According to r2SCAN meta-GGA, AuSc5 (space group C2/m) has a shortest Sc–Au distance of 2.83 Å and a nearest-neighbour Sc–Sc distance of 3.06 Å.
According to r2SCAN+U, HfNpSr2O6 (space group C2/m) has a shortest Hf–O distance of 2.09 Å, a shortest Np–O distance of 2.23 Å and a shortest Sr–O distance of 2.50 Å.